Crystal	Space group	Case	Functional	Remark	Result
WCSe	Pmn21	sheet, 2 layers	PBE+D3(BJ)	-	E_vac − EF 4.3 eV
WSi3C4	P3m1	-	DFT-PBE	-	average DOS within approximately ±0.4 eV of the Fermi level 0.197 states/eV per atom
WSTe	Pm, monoclinic	atomically thin sheet, number of layers: 1	PBE+D3(BJ)	-	E_vac − EF 4.4 eV
rhombohedral BiFeO3	R3c, rhombohedral	neutral Bi-site vacancy, relative to the pure elements, supercell of 30 atoms	r2SCAN+rVV10	doubtful: it includes the strain energy of another functional's geometry	ΔEf 5.4 eV